Computed values

[PBEsol] O diffusion along the Σ13 (31-40)[0001] symmetric tilt grain boundary in hcp Ru (remark: the same calculation in r2SCAN missed its lab check): energy penalty for substitutional occupancy by O relative to its most stable state there = 0.70 eV, interstitial oxygen energy relative to the most stable oxygen state there = 0.00 eV
[r²SCAN+rVV10//rev-vdW-DF2] bond-scission step SiClN(C(CH3)(NCH(CH3)2))(CH(CH3)2)(ad) → Cl(ad) + SiN(C(CH3)(NCH(CH3)2))(CH(CH3)2)(ad) on the Si-terminated (111) facet of CoSi2 (remark: not checked against measurements): reaction energy for separately adsorbed reactants and products = -0.44 eV
[DD-PBE0] H interstitial in amorphous Ga2O3, sample average, E_F set to the CBM, μ = ½E(H2) (remark: a learned potential made the glass; not checked against measurements): min. E_f over sites (charge state +1) = 0.30 eV, lowest formation energy over sites at charge -1, considering only hydride configurations at -1 = -0.43 eV
[transition-state theory on r²SCAN-D4//PBE0-D3(BJ)] the gas-phase reaction Nb(NtBu)(NEt2)3 → Nb(NtBu)H(NEt2)2 + EtN=CHMe (remark: not checked against measurements; the saddle lies below the separated products): decadic logarithm of k∞ in s⁻¹ at a temperature of 200 °C = -5.2, decadic logarithm of k∞ in s⁻¹ at a temperature of 300 °C = -2.0, decadic logarithm of k∞ in s⁻¹ at a temperature of 400 °C = 0.3
[r²SCAN] amorphous In-Ga-Zn oxide (In:Ga:Zn = 3:1:1), In atom (bonded to 5 O; to 6 O without the defect; 3.09 Å from the defect) at interstitial H (charge +1; as a hydroxyl; nearest metals Ga at 2.4 Å, Zn at 2.7 Å, Zn at 2.8 Å, Zn at 2.9 Å and Ga at 3.0 Å) (remark: not checked against measurements; a learned potential made the glass; without the cell's charged background, about 0.2 eV higher per unit of positive charge; with the core hole its sign may differ): initial-state In 1s core-level binding energy shift relative to the In average in the defect-free film = 0.15 eV, defect-induced initial-state shift in the In 1s binding energy of the same atom = 0.22 eV
[r²SCAN] Mo3Al (Pm-3n, cubic), suspended 0.42 nm diameter [111]-oriented nanowire, 8 atoms per unit cell, composition Al2Mo6: bond deficit of the ideal cut normalised to the bulk bond count (r_cut = 3.32 Å) = 63 %, fraction of undercoordinated atoms in the ideal bulk-cut structure = 100 %
[B2GP-PLYP-D3(BJ)//ωB97X-D3(BJ)] gas-phase dissociative electron attachment e⁻ + ZnMe(iBu) → ZnMe⁻ + iBu (remark: not checked against measurements): thermochemical reaction threshold ΔE(0 K) = 2.18 eV
[B2GP-PLYP-D3(BJ)//ωB97X-D3(BJ)] gas-phase dissociative electron attachment e⁻ + MoCl3(OEt) → MoCl2(OEt)⁻ + Cl (remark: not checked against measurements): thermochemical reaction threshold ΔE(0 K) = 1.87 eV